Calculated properties

* In2Sc2K4PO7 [No. 8], near configuration: r2SCAN+rVV10 E_int of the pair (< 0 for attraction) -1.978 eV
* Ta3B2 [No. 127], Te replacing B (Te_B), site fraction 1/12: vdW-DF3-opt1 mean density of states in a window of roughly ±0.4 eV centred on EF 0.274 states/eV per atom
* Al3IrTi [No. 221]: PBEsol mean density of states in a window of roughly ±0.4 eV centred on EF 0.859 states/eV per atom, spin polarisation in the vicinity of the Fermi level 16.75 %, maximum spin magnetic moment on a single atom 0.292 μB
* HgAg7Sc2Y2 [No. 1]: r2SCAN mean density of states in a window of roughly ±0.4 eV centred on EF 0.333 states/eV per atom
* ordered Ga0.75Al0.25P0.625Sb0.375 [No. 160]: LDA (remark: doubtful: it includes the strain energy of another functional's geometry) formation energy from the elements -0.26 eV atom⁻¹
* MoCu [P4/mmm]: LDA atomic volume 13.1 A^3/atom
* Nb8Mo6IrRu [Fmmm]: PET-OMAD-S (machine-learned potential) formation energy from the elements -0.20 eV atom⁻¹
* Bi2In3Ca [No. 15], (110)-oriented surface, thickness t = 11.2 Å: r2SCAN surface formation energy 0.27 J m⁻²
* Co2YLa [No. 38], (010)-oriented surface, thickness t = 4.0 Å: HSE06 maximum spin magnetic moment on a single atom 1.988 μB
* Rh6Co2Ru [No. 71]: PBEsol mean nearest-neighbour (NN) distance of cobalt for a coordination number of 12 2.621 angstrom
* Pt5Ge2 [No. 15]: HISS calculated electronic band gap 0.00 eV
* CoLaSb2 [No. 129], (100)-oriented surface, thickness t = 8.7 Å: PBEsol electron work function 3.67 eV